First-principles data

calcite-type vanadium(III) borate
functional: r2SCAN+U
volumetric swelling on lithium uptake: 22.7 %
average Li intercalation voltage: 0.68 V
energy above the convex hull of competing phases when fully loaded with lithium: 168 meV/atom
moles of Li atoms taken up per mole of host formula units: 1
average binding energy per Li atom in the voids: 0.68 eV

SrV₄O₉ in P4/n
functional: r2SCAN+U
volumetric swelling on lithium uptake: 4.3 %
average Li intercalation voltage: 1.53 V
energy above the convex hull of competing phases when fully loaded with lithium: 92 meV/atom
moles of Li atoms taken up per mole of host formula units: 1
average binding energy per Li atom in the voids: 1.53 eV